First-principles data

K4EuMgTe4 in I222 by DFT-PBE → density ρ 3.29 g/cm3, energy above the convex hull of competing phases 61 meV per atom, cohesion energy 2.77 eV per atom
ordered W0.5Mo0.5SeS in P-6m2, No. 187 by r²SCAN+rVV10 → density ρ 7.19 g/cm3, energy above the convex hull of competing phases 13 meV per atom, cohesion energy 5.15 eV per atom
RbPbCl3 (rubidium lead trichloride) in Pnma, No. 62 by r²SCAN+rVV10 → density ρ 4.09 g/cm3, energy above the convex hull of competing phases 23 meV per atom, cohesion energy 3.37 eV per atom
B3GeNa in Pnnm, No. 58 by DFT-r2SCAN → density ρ 3.46 g/cm3, cohesion energy 4.80 eV per atom